With DFT-r2SCAN, we obtain for interstitial C at the IrAl(110)/O-terminated α-quartz SiO2(0001) interface (solute coverage 1 atom per 1.27 nm², 10:6 coincidence cell, 0° rotation, SiO2 strained 1.4% and -0.6%) (remark: not checked against measurements; an idealized interface, with no sites tried inside the SiO2; the partner has distorted; the host has moments that may be an artifact; the conductor would break within itself first; the fracture surfaces are metastable; the bare oxygen-rich face may have a lower form) a fracture-surface segregation energy of an interstitial solute relative to bulk IrAl, solute on the IrAl side (negative if bound) of -4.29 eV.